Calculated properties

We ran MACE-MPA-0 (machine-learned potential) on tetragonal ordered Ge0.5Si0.5S2 [#82] and found that its shear modulus (Hill average) is 15.54 GPa, its Young's modulus (Hill average) is 38.05 GPa, its elastic constant C11 is 44.14 GPa, its elastic constant C12 is -0.37 GPa, its elastic constant C13 is 20.87 GPa and its elastic constant C33 is 46.02 GPa.

We ran PET-OMat-S (machine-learned potential) on Fe2CoCu [Pmmm] and found that its shear modulus (Hill average) is 52.25 GPa and its Young's modulus (Hill average) is 140.0 GPa.

When tetragonal Y2PN [#123] is calculated with PET-OMat-S (machine-learned potential), the shear modulus (Hill average) is 72.30 GPa, the Young's modulus (Hill average) is 177.4 GPa, the energy of mixing from YN and YP in the Fm-3m structure is 325.5 meV/atom, the Poisson's ratio (Hill average) is 0.227, the longitudinal speed of sound in a polycrystal is 6.499 km/s and the transverse speed of sound in a polycrystal is 3.862 km/s.

When rhombohedral InCu3O2 [#166] is calculated with WC, the shear modulus (Hill average) is 7.92 GPa, the Young's modulus (Hill average) is 22.86 GPa, the elastic constant C11 is 85.86 GPa, the elastic constant C12 is 49.63 GPa, the elastic constant C13 is 58.67 GPa and the elastic constant C33 is 94.60 GPa.

We ran MACE-MPA-0 (machine-learned potential) on monoclinic MgCdZn6O8 [#8] and found that its shear modulus (Hill average) is 34.70 GPa, its Young's modulus (Hill average) is 94.78 GPa, its highest zone-centre vibration of the computed cell is 517.5 cm⁻¹, its energy of mixing from CdZn3O4 and MgZn3O4 in the Pm structure is 2.895 meV/atom, its Poisson's ratio (Hill average) is 0.365 and its longitudinal speed of sound in a polycrystal is 5.561 km/s.

We ran PBE on monoclinic LaScSi2O7 [#5] and found that its shear modulus (Hill average) is 55.49 GPa, its Young's modulus (Hill average) is 146.0 GPa and its Poisson's ratio (Hill average) is 0.316.

We ran PET-MAD-S 1.6 (machine-learned potential) on tetragonal TaNbWC3 [#107] and found that its shear modulus (Hill average) is 128.4 GPa, its Young's modulus (Hill average) is 333.7 GPa, its elastic constant C11 is 465.4 GPa, its elastic constant C12 is 277.8 GPa, its elastic constant C13 is 125.2 GPa and its elastic constant C33 is 511.4 GPa.

We ran PET-OMat-S (machine-learned potential) on monoclinic InAlGa3Sb5 [#6] and found that its shear modulus (Hill average) is 24.70 GPa, its Young's modulus (Hill average) is 61.79 GPa, its highest zone-centre vibration of the computed cell is 301.9 cm⁻¹, its energy of mixing from InGa4Sb5 and InAl4Sb5 in the R3m structure is 0.549 meV/atom, its Poisson's ratio (Hill average) is 0.251 and its Vickers hardness (empirical estimate) is 3.730 GPa.

We ran PET-OMat-S (machine-learned potential) on LaPtNiSi2 [I4mm] and found that its shear modulus (Hill average) is 42.08 GPa, its Young's modulus (Hill average) is 113.0 GPa, its elastic constant C11 is 192.2 GPa, its elastic constant C12 is 68.42 GPa, its elastic constant C13 is 97.66 GPa and its elastic constant C33 is 170.2 GPa.

When cubic ordered Cd0.25Hg0.75Te [#215] is calculated with PBEsol (remark: doubtful), the shear modulus (Hill average) is 11.98 GPa, the Young's modulus (Hill average) is 32.82 GPa, the Poisson's ratio (Hill average) is 0.369, the longitudinal speed of sound in a polycrystal is 2.801 km/s, the transverse speed of sound in a polycrystal is 1.276 km/s and the elastic Debye temperature is 131.5 K.

When tetragonal ordered Ga0.5Al0.5P [#115] is calculated with PET-OMat-S (machine-learned potential), the shear modulus (Hill average) is 48.44 GPa, the Young's modulus (Hill average) is 120.4 GPa, the elastic constant C11 is 151.6 GPa, the elastic constant C12 is 27.48 GPa, the elastic constant C13 is 55.55 GPa and the elastic constant C33 is 123.0 GPa.

We ran SevenNet-0 (machine-learned potential) on monoclinic Ni3In2Bi2 [#12] and found that its shear modulus (Hill average) is 19.68 GPa and its Young's modulus (Hill average) is 54.76 GPa.